Calculated properties

Formula & Space group & Functional & Mean atomic volume [Å³/atom] \\
\hline
MnMg$_2$Lu$_3$S$_8$ & #166 & r²SCAN & 22.5 \\
VUKCl$_6$ & #163 & r2SCAN+U+rVV10 & 29.4 \\